Calculated properties

In5P4As (space group I-4m2, No. 119), biaxially strained by +0.75% in the (001) plane; GFN1-xTB (tight binding); elastic strain energy 0.629 meV per atom; ⟨σ_∥⟩ (tension positive) 0.524 GPa
GeSi3 (space group P-6m2, No. 187), biaxially strained by -0.75% in the (11-20) plane; Tersoff (force field); elastic strain energy 1.385 meV per atom; ⟨σ_∥⟩ (tension positive) -1.447 GPa
Co-Pt-Ni-Al compound CoPtNi2Al4 (space group I4/mmm, No. 139), biaxially strained by -1% in the (001) plane; EAM (force field); elastic strain energy 0.090 meV per atom; ⟨σ_∥⟩ (tension positive) -0.110 GPa
InGaN2 (space group P-4m2), +1% biaxial strain in the (001) plane, other dimensions held; r2SCAN+D4; elastic strain energy 2.927 meV per atom; ⟨σ_∥⟩ (tension positive) 3.465 GPa